DFT results

Crystal, Symmetry, System, Theory, Remark, Result
trirutile Bi2MgO6, -, "iridium at the bismuth position, 1-in-8 replacement", PBEsol+SOC, "doubtful: the moment doesn't fit the electron count, so bands are partly filled on this k-mesh", total magnetic moment per cell 1.317 Bohr magnetons; maximum local spin moment 0.615 Bohr magnetons; largest single-atom μ_orb (magnitude) 0.013 Bohr magnetons
tetragonal CuAl₂AsSe₂, I-4m2, "(1 0 0) surface, slab thickness = 9.9 Å", HSE12, -, calculated smallest valence-to-conduction band gap at the same k-point 0.774 eV
hexagonal Hf₄AuC₂P, P-6m2, "(11-20) surface, slab thickness = 6.6 Å", DFT-PBEsol, -, specific surface energy 2.3 J m⁻²
MnPt₂Al, -, "(110) slab, roughly 12 Å in thickness, outermost Al sites occupied by In", DFT (LDA), -, workfunction 4.5 eV
orthorhombic RuB, Immm, "(0 1 0) surface, slab thickness = 7.4 Å", DFT-r2SCAN, -, specific surface energy 3.3 J m⁻²
Ti2Mo2AlC3, P3m1, "N substituting for C (site 6 of 6), 16.7% N", r2SCAN-L, -, density of states N(E) averaged over approximately E_F ± 0.4 eV 0.475 states/eV per atom
RbFeO6I, P312, "neutral O interstitial, 27-atom cell", PBE0-1/3, "doubtful: the run may have ended in a false, metastable or unconverged electronic or spin state", calculated largest gap near E_F 2.591 eV; calculated energy separation between the highest filled and lowest empty states 0.000 eV
rhombohedral Hf₂Zr₅C₇, R-3m, "neutral C vacancy (V_C) (site 2 of 4), vs. pure elements, 42 atoms/cell", DFT-HSE06, doubtful: it includes the strain energy of another functional's geometry, formation energy E_f 0.7 eV
tetragonal Ta₂Ru₃, I4/mmm, "(1 1 0) surface, slab thickness = 6.7 Å", rMS-RPBEl, -, workfunction 4.5 eV
tetragonal YNi₁₂, I4/mmm, "neutral O interstitial (Oᵢ), vs. pure elements, 26 atoms/cell", DFT-r2SCAN, -, formation energy E_f -2.6 eV
rhombohedral Ag₃PO₄, R3c, "Ge-for-P substitution (Ge_P), 1 of 8 replaced", DFT-HSE06, "doubtful: the run may have ended in a false, metastable or unconverged electronic or spin state", calculated largest gap near E_F 1.781 eV; calculated energy separation between the highest filled and lowest empty states 0.000 eV
tetragonal Pt₂Pd₃Cu, P4/mmm, "(1 0 1) surface, slab thickness = 10.7 Å", DFT-r2SCAN, -, workfunction 4.9 eV
rhombohedral Sc₄IrPt₂Zn, R-3m, "neutral antisite Pt on the Ir sublattice (Pt_Ir), vs. pure elements, 32 atoms/cell", SevenNet-0 (machine-learned potential), -, formation energy E_f -0.4 eV
triclinic LiNaPb₂Br₅Cl, P1, -, DFT-r2SCAN, -, average volume per atom 31 A^3/atom
stannite-type Cu₂CdGeTe₄, -, "Mn-for-Cu substitution (Mn_Cu), 1 of 8 replaced", MACE-MPA-0 (machine-learned potential), -, substitution energy E_sub 0.1 eV
orthorhombic EuMgBi₂, Fmmm, -, DFT-HSE06, -, total magnetic moment per atom 1.8 μB per atom